Simulation summary

Rh₃Zn₂Al (P4/mmm, no. 123) / r²SCAN / magnetic moment: 0.00 Bohr magnetons per atom
La₂RuCN₂ (Immm, no. 71) / r²SCAN+rVV10 / bulk modulus: 155 GPa